According to r2SCAN meta-GGA, the CaMnSb2(101) surface [P4/nmm] (thickness t = 4.0 Å) (remark: not the ground state) has an electronic DOS in a window of about ±0.2 eV centered on the Fermi energy of 0.294 states/eV per atom and a maximum spin magnetic moment on a single atom of 3.746 μ_B.
At the HISS+SOC level, the YHfP2(11-20) surface [R-3m] (thickness t = 7.6 Å) shows an electronic DOS in a window of about ±0.2 eV centered on the Fermi energy of 0.325 states/eV per atom.
According to SOGGA, a (10-10) film of Sr2Zn6Ga3 (about 13 Å thick (on the ordered crystal's own axes), with In for the outermost Ga) has an electronic DOS in a window of about ±0.2 eV centered on the Fermi energy of 0.398 states/eV per atom.
According to r2SCAN meta-GGA, MgGa [P-6m2] has an electronic DOS in a window of about ±0.2 eV centered on the Fermi energy of 0.343 states/eV per atom and an average Fermi velocity of 12.75 10⁵ m/s.
According to GGA-PBEsol, the V7Ge(100) surface [I4/mmm] (thickness t = 4.2 Å) has an electronic DOS in a window of about ±0.2 eV centered on the Fermi energy of 1.127 states/eV per atom.
According to HSE06 hybrid DFT, the U2Pt2In(100) surface [P4/mbm] (thickness t = 7.7 Å) (remark: not the ground state) has an electronic DOS in a window of about ±0.2 eV centered on the Fermi energy of 0.648 states/eV per atom, a degree of spin polarisation around EF of 16.71 % and a maximum spin magnetic moment on a single atom of 2.585 μ_B.
At the r2SCAN meta-GGA level, the (110) surface of Co2NiAl3 [P4/mmm] (8.0 Å film) shows an electronic DOS in a window of about ±0.2 eV centered on the Fermi energy of 0.572 states/eV per atom.
According to r2SCAN meta-GGA, a (100) film of CaRuCuSi2 (about 8 Å thick, with Mg for the outermost Ca) has an electronic DOS in a window of about ±0.2 eV centered on the Fermi energy of 0.602 states/eV per atom.